DFT results

Q: What does a mean-field microkinetic model on r2SCAN+rVV10//rev-vdW-DF2 (worse than guessing on published processes) give for rhodium thermal ALD on the Rh(111) surface by alternating Rh(CH$_{2}$CHCH$_{2}$)$_{3}$ and O$_{2}$ pulses (doses: 10 Pa for 2 s then 100 Pa for 10 s, with 5 s purges) (remark: this model missed its lab check; depends on steps whose barriers are unknown; the model has no sink for the precursor's carbon, so any that stays limits growth; the slab's lower magnetic state isn't used)?
A: The lowest temperature of the ALD window (scanned from 50 to 400 °C) is 225 °C.